Simulation summary

KCl (100) (Fm3̄m) on top of PbSe (100) (Fm3̄m); r²SCAN+rVV10; work of separation 0.445 J/m²; shortest distance across 3.27 Å; interface dipole -0.778 eV
rhombohedral Hg₃AlTe₃Br₃ in R3; r²SCAN+rVV10; bulk modulus 21 GPa